| Formula | Space group | Case | Functional | Calculated electronic band gap [eV] |
|---|---|---|---|---|
| Sn2Pt2S7Te | Cm | - | r²SCANh | 1.12 |
| W3Al2 | P4/mbm | on the lattice of Ta3Al2 | HSE06 hybrid DFT | 0.00 |
| Sr2Au | Pnnm | - | HISS | 0.00 |
| ordered NbS1.75Se0.25 | Cm | - | HSE06+D3(BJ) | 0.00 |
| BaSrCuO2Se | I4/mmm | biaxially strained by +0.5% in the (001) plane | HSE06 hybrid DFT | 0.00 |
| MgCd2HgSe4 | I-42m | biaxially strained by +2.4% in the (001) plane | DFT-LDA | 0.43 |
| CuSnPTe | R3m | - | HSE06 hybrid DFT | 0.00 |
| Sr2AuO2Cl | R-3m | keeping the Sr2AuO2Br lattice | r²SCAN50 | 6.93 |
| PbSc2S4 | R-3m | - | rev-vdW-DF2 | 0.97 |
| Ca2LaTaO6 | R-3 | - | HSE06 hybrid DFT | 5.10 |
| Cs2K2ZnP2 | R-3m | biaxially strained by +1.5% in the (11-20) plane | HSE06 hybrid DFT | 1.55 |
| BeZnSn2N4 | I-4 | - | M06-SX | 2.07 |
| KAg2PO3S | Cm | - | HSE06 hybrid DFT | 2.65 |
| Au2AgZn | P4/mmm | at a pressure of 6 GPa | HISS | 0.00 |
| NaBaAgSnTeS3 | P1 | - | TASK | 2.25 |
| TlMgInCl6 | P312 | - | B3PW91 | 4.96 |